Simulation summary

When a statistically disordered mixed crystal of Ni0.875Cu0.125O in Fm-3m is calculated with r2SCAN+U, the mixing enthalpy is 9.5 meV/atom, the symmetric Margules parameter W is 0.175 eV per shared site, the net spin magnetic moment per atom is 0.00 μB per atom, the calculated density is 6.80 g/cc and the volume in excess of the Vegard's law prediction is 0.2 %.

We ran DFT-r2SCAN on a (001) slab of ordered Sr1.5Ca1.5Au2 in Amm2 (terminated by Sr over Sr2Au2) and found that its work function φ is 2.6 eV.

When a neutral vacant titanium site (VTi) in brookite titanium dioxide in Pbca (titanium-rich environment) is calculated with DFT-r2SCAN, the E_form is 13.8 eV.

We ran r2SCAN+rVV10 on a (10-10) slab of CdS (cadmium sulfide) in P6_3mc (terminated by a half layer of Cd2S2 over CdS) and found that its outward displacement of the outermost Cd atoms relative to the slab centre is -0.59 Å and its outward displacement of the outermost S atoms relative to the slab centre is 0.17 Å.

When the (11-20) surface of Cu3TaTe3Se in R3m (ending in Te over half a plane of Cu and CuTaTeSe, from the bulk band edges) is calculated with r2SCAN+rVV10, the ionisation energy is 4.6 eV.

We ran r2SCAN with HSE06 band edges on Al vacancy in GaAl4P5 in Imm2 (site 4d at 0 0.4 0) (remark: further charges may be stable) and found that its emission bandwidth at 300 K for electron capture by a center of charge +3 is 0.32 eV.

We ran r2SCAN+rVV10 on MgAu2HF11 in P21/c and found that its shortest H–F distance is 0.98 Å, its shortest Au–F distance is 1.88 Å and its shortest Mg–F distance is 1.95 Å.

When a (010) slab of Ti3SnC in Cmcm (terminated by Sn over 2 Ti) is calculated with DFT-r2SCAN, the work function φ is 4.6 eV.